Calculated properties

- Sn₂GeSiO₈ in Cmm2, (001)-plane biaxial strain: +2%: DFT (PBE) effective mass of electrons 0.21 m_0
- MnI₂ (manganese iodide) in C2/m, ε = +3.6% along [010], all other strain components zero: DFT-LDA (remark: doubtful) effective mass of electrons 1.45 m_0